First-principles data

| Formula | Symmetry | Case | Theory | Remark | Isotropic ⁷³Ge hyperfine constant [MHz] | Uniaxial part (A∥ − A_iso)/2 of the Ge-73 hyperfine tensor [MHz] |
|---|---|---|---|---|---|---|
| zinc-blende SiGe | F-43m | Hg on Si's site, an ordered alloy, charge 0, spin 1, about C3v symmetry, nucleus: Ge with 3 Si at 2.36 to 2.39 Å and 1 Hg at 2.59 Å, with the most spin, mean of 3 alike | PBEsol on HSE06 geometries | the ground state is unsure; the isotropic part lacks core polarization | -8.15 | -4.22 |
| rutile germania | P42/mnm, No. 136 | Au on the Ge site, charge -1, spin 1, about D2h symmetry, nucleus: Ge with 6 O at 1.82 to 1.94 Å, 2.92 Å from the atom with the most spin, mean of 2 alike | HSE06 | the isotropic part lacks core polarization | 4.59 | -0.08 |
| germanium (Ge) | - | Mn in an interstitial position, at the measured lattice, charge +2, spin 5/2, about Td symmetry, nucleus: Ge with 4 Ge at 2.44 to 2.45 Å, 4.71 Å from the atom with the most spin, mean of 12 alike | PBEsol on HSE06 geometries | the isotropic part lacks core polarization | -0.92 | -0.08 |
| alpha-Al2O3 | R-3c | Ge on Al's site next to Zn on Al's site, charge +1, spin 1/2, about C1 symmetry, nucleus: Ge with 6 O at 1.81 to 1.96 Å, part of the defect, 3.22 Å from the atom with the most spin | HSE06 | the isotropic part lacks core polarization | 1.19 | -0.04 |
| cubic yttria | Ia-3, No. 206 | complex of Ge on the Y site and Si on the Y site, charge +1, spin 1/2, on the Y site with 6 O at a mean 2.28 Å and the Y site with 6 O at a mean 2.28 Å, about C1 symmetry, nucleus: Ge with 3 O at 1.82 to 1.89 Å, part of the defect and with the most spin | r2SCAN on HSE06 geometries | this charge is never the stable one; the isotropic part lacks core polarization | -753 | -16.3 |
| aluminum nitride (AlN) | - | complex of Ge on the Al site and Zr on the Al site, charge +1, spin 1/2, about Cs symmetry, nucleus: Ge with 4 N at 1.85 to 1.89 Å, part of the defect, 3.35 Å from the atom with the most spin | HSE06 | this charge is never the stable one; the isotropic part lacks core polarization | -42.6 | -1.11 |